[HSE06 (relaxed in HSE06)] H interstitial in amorphous SnO2, averaged over sites (remark: a learned potential made the glass; not checked against measurements; some of its traps are shallow in r2SCAN, and may ionise in a larger cell): ΔE(hydride → OH beside 2 trapped e⁻, q = -1) = -1.30 eV
[r2SCAN meta-GGA] interstitial H in amorphous In2O3 (in cells of 150 atoms), averaged over sites (remark: a learned potential made the glass; not checked against measurements; some of its traps are shallow in r2SCAN, and may ionise in a larger cell): ΔE(hydride → OH beside 2 trapped e⁻, q = -1) = -0.18 eV